| Compound | Space group | Case | Theory | Remark | Substitution energy [eV] |
|---|---|---|---|---|---|
| SrMgZnGa2 | I-4m2 | Ge substituting for Ga, 1 in 10 | PBEsol | - | -0.36 |
| tetragonal InMoNb₁₄ | P4/mmm | vanadium-on-Nb substitution (site 2 of 5), 1/28 substitution | PET-MAD-S 1.6 (machine-learned potential) | - | 0.31 |
| orthorhombic Pd₂Ta | Immm | Fe-on-Pd substitution (Fe_Pd), 1/18 substitution | PBEsol | - | 1.30 |
| δ′-NbN | P6₃/mmc | Pt-on-Nb substitution (Pt_Nb), 1/18 substitution | HSE06 | - | 5.61 |
| hexagonal Al₂Cu₄HfCa | P-6m2 | Mo-on-Hf substitution (Mo_Hf), 1/4 substitution | AM05 | doubtful: it includes the strain energy of another functional's geometry | 1.71 |
| fcc Au | - | substitutional Mg impurity (Mg_Au), 1/27 substitution | r2SCAN+SOC | doubtful | -1.52 |
| tetragonal Al₄Au₃Sr₂Sb | P-4m2 | In-on-Au substitution (In_Au) (4-fold site), 1/12 substitution | r2SCAN+SOC | - | 0.63 |
| MgCdSSe | Pm | As substituting for S (next to 3 Cd and 1 Mg), 1 in 8 | HSE06 | doubtful: it includes the strain energy of another functional's geometry | 3.06 |
| tetragonal CoIr₂Mn | P4/mmm | Fe-on-Mn substitution (Fe_Mn), 1/8 substitution | PBEsol | - | 0.48 |
| W2MoTe6 | P-6m2 | Cr substituting for Mo, 1 in 4 | rVV10 | - | 0.69 |
| AgInTe2 | I-42d | Sb substituting for Ag, 1 in 8 | r²SCAN | - | 2.82 |
| Ti2ZnN | P63/mmc | Pd substituting for Zn, 1 in 8 | MACE-MPA-0 (machine-learned potential) | - | -0.49 |
| Ba3In2P4 | C2/c | Ga substituting for In, 1 in 8 | PBEsol | - | -0.16 |
| trigonal Sn₂Al₃CoSc₃ | P31m | Cd-on-Al substitution (Cd_Al), 1/9 substitution | r2SCAN+SOC | doubtful: it includes the strain energy of another functional's geometry | 0.65 |
| Al4Hf2NbC6 | R-3m | V substituting for Hf, 1 in 8 | HSE06 | doubtful | 2.29 |
| cubic AlCu₄Hf | F-43m | Ni-on-Cu substitution (Ni_Cu), 1/16 substitution | HSE06 | - | -0.76 |
| tetragonal NiPt₉Sc₂ | P4/mmm | Ti-on-Sc substitution (Ti_Sc), 1/4 substitution | PET-OMat-S (machine-learned potential) | - | 0.49 |
| NbGe2 | P3212 | Mo substituting for Nb, 1 in 9 | PBEsol | - | 0.75 |
| monoclinic ordered Sn₀.₄Ge₀.₂Si₀.₄ | C2/m | Ga-on-Ge substitution (Ga_Ge), 1/6 substitution | PBEsol | - | 0.07 |
| Y4InSnC2 | P-6m2 | Pb substituting for In, 1 in 4 | PBEsol | doubtful | -0.56 |
| WTi5C4Si2 | P3m1 | Ge substituting for Si (next to 6 Ti), 1 in 8 | r²SCAN | - | -0.11 |
| tetragonal Al₃Fe₄B₂ | P4/mmm | Co-on-Fe substitution (Co_Fe) (14-fold site), 1/16 substitution | PBEsol | - | -0.30 |
| rhombohedral PbZrCa₂O₆ | R3 | S-on-O substitution (S_O) (site 1 of 2), 1/24 substitution | SevenNet-0+D3(BJ) (machine-learned potential) | - | 3.11 |
| tetragonal Ir₃Fe | P4/mmm | Lu-on-Ir substitution (Lu_Ir) (site 1 of 2), 1/24 substitution | PBEsol | - | -0.35 |